First-principles data

Calculations on an unsupported (100) nanosheet comprising 6 cationic layers of orthorhombic Pbcn-Hf0.5Zr0.5O2 (uncapped, strained +3% along both in-plane axes, Hf and Zr each occupying every other cation plane, face indexed on a 4.9 × 5.7 × 5.2 Å lattice) with r2SCAN+rVV10 (remark: not checked against measurements) yield a surface energy γ (mean of both faces, relative to the equally strained crystal) of 1.98 J m⁻², a total energy minus that of the strain-free bulk P21/c structure of 811.3 meV per cation, an energy of the equally strained parent crystal relative to the unstrained bulk monoclinic (P21/c) phase of 163.5 meV per cation and a vacuum-level difference ΔE_vac between the two sides (absolute value) of 0.00 eV.

With B3LYP-D4/C-PCM with no outer waters, we obtain for [ReO2Cl2(OH)(H2O)] in water (dist. oct., spin mult. 1) a shortest rhenium–chlorine bond length of 2.343 angstrom, a longest Re–Cl bond of 2.467 angstrom, a shortest bond length from Re to oxo of 1.690 Å, a longest bond length from Re to oxo of 1.699 Å, a Re–O_OH distance of 1.883 angstrom and a Re–O(water) bond distance of 2.332 angstrom.

With HSE06 hybrid DFT, we obtain for the C interstitial (C_i) in alpha-Al2O3 (R-3c) (charge +1, spin 1/2, about C1 symmetry, nucleus: O with 1 C at 1.37 Å and 3 Al at 1.85 to 2.02 Å, 1.37 Å from the atom with the most spin) (remark: this charge is never the stable one) a ¹⁷O principal hyperfine coupling constant (smallest in magnitude) of 7.03 MHz, an intermediate-magnitude principal value of the ¹⁷O hyperfine tensor of 8.39 MHz, a ¹⁷O A-tensor eigenvalue of largest magnitude of -33.6 MHz and a core spin-polarisation contribution to A_iso(¹⁷O) of 8.62 MHz.

With ωB97M-V//ωB97X-D3(BJ), we obtain for the gas-phase dissociation ZrCp(NMe2)⁻ → Zr(NMe2)⁻ + Cp (remark: not checked against measurements; a ground state's spin is unsure) an energy of dissociation at 0 K of 4.17 eV.